First-principles data

compound, symmetry, functional, result
Rb3Ce2InSe6, C2/m, r²SCAN+rVV10, on-site magnetic moment m_Ce 1.02 μB
Pu2Rh3Ga, R-3m, DFT (r2SCAN), on-site magnetic moment m_Pu 4.80 μB; on-site magnetic moment m_Rh -0.17 μB
orthorhombic V2NiPd6, Fmmm, DFT (r2SCAN), on-site magnetic moment m_V 1.34 μB; on-site magnetic moment m_Ni -0.34 μB
tetragonal Fe2NiPd9, P4/mmm, DFT (r2SCAN), on-site magnetic moment m_Fe 3.54 μB; on-site magnetic moment m_Ni 1.13 μB
trigonal KTlPaCl6, P-31c, r²SCAN+rVV10, on-site magnetic moment m_Pa 0.93 μB
cubic CuV4Se8, F-43m, DFT (r2SCAN), on-site magnetic moment m_Cu -0.06 μB; on-site magnetic moment m_V 1.50 μB
monoclinic Fe2Pd3Pt4, C2/m, DFT (r2SCAN), on-site magnetic moment m_Fe 3.52 μB
orthorhombic K3Eu(BO3)2, Pnnm, DFT (r2SCAN), on-site magnetic moment m_Eu 5.96 μB
monoclinic Fe2Al, C2/m, DFT (r2SCAN), on-site magnetic moment m_Al -0.10 μB
monoclinic Ca2PuHfN4, P2/m, DFT (r2SCAN), on-site magnetic moment m_Pu 3.64 μB
Ca4Y3ScTe8, R-3m, r²SCAN+rVV10, on-site magnetic moment m_Sc 0.11 μB
tetragonal LiGdBr4, I4_1/a, r²SCAN+rVV10, on-site magnetic moment m_Gd 6.99 μB
K2PaV2O7, C2/m, r²SCAN+U, on-site magnetic moment m_Pa 0.11 μB; on-site magnetic moment m_V 1.06 μB
rhombohedral Mg2InNpO6, R3, DFT (r2SCAN), on-site magnetic moment m_Np 1.84 μB
monoclinic KCdPu2Br8, P2/m, r²SCAN+rVV10, on-site magnetic moment m_Pu 5.19 μB
monoclinic Cs3LiPu2Se6, C2/m, r²SCAN+rVV10, on-site magnetic moment m_Pu 4.25 μB
ZrMn5Al, Pnma, DFT (r2SCAN), on-site magnetic moment m_Zr -0.29 μB; on-site magnetic moment m_Al -0.04 μB
orthorhombic CrZrS2Br2, Pmm2, r²SCAN+rVV10, on-site magnetic moment m_Cr 3.07 μB; on-site magnetic moment m_Zr -0.17 μB
monoclinic K2AgPu2S6, C2/m, r²SCAN+rVV10, on-site magnetic moment m_Ag -0.21 μB; on-site magnetic moment m_Pu 3.98 μB
CsNa2WBr8, P-1, r²SCAN+U+rVV10, on-site magnetic moment m_W 0.79 μB
SrEuPBr, R3m, r²SCAN+rVV10, on-site magnetic moment m_Eu 6.82 μB; on-site magnetic moment m_P -0.07 μB
tetragonal Nb4FeGe3, I4/mcm, DFT (r2SCAN), on-site magnetic moment m_Fe 2.85 μB
rhombohedral Li3MnU3S8, R-3m, DFT (r2SCAN), on-site magnetic moment m_Mn 4.36 μB; on-site magnetic moment m_U 2.16 μB
In2Ir2O7, Fd-3m, DFT (r2SCAN), on-site magnetic moment m_Ir 0.47 μB